Simulation summary

Task: estimate the r²SCAN+rVV10 result for a free-standing (011) film of 8 cation layers cut from polar orthorhombic (Pca21) Hf0.5Zr0.5O2 (polar axis c, Hf and Zr in alternate planes, with 2 × (F⁻ added on the positive face and O replaced by F on the negative face) per 37 Å² cell) (remark: not checked against measurements; it may have no barrier to the lower form; only metastable).
Answer: mean bond length of F bound to 2 cations (at the polarization's negative face) 2.20 Å, mean Bader charge of F bound to 2 cations (at the polarization's negative face) -0.79 e, mean bond length of F bound to 3 cations (at the polarization's negative face) 2.33 Å, mean Bader charge of F bound to 3 cations (at the polarization's negative face) -0.81 e, mean bond length of O bound to 2 cations (at the polarization's negative face) 2.00 Å and mean Bader charge of O bound to 2 cations (at the polarization's negative face) -1.25 e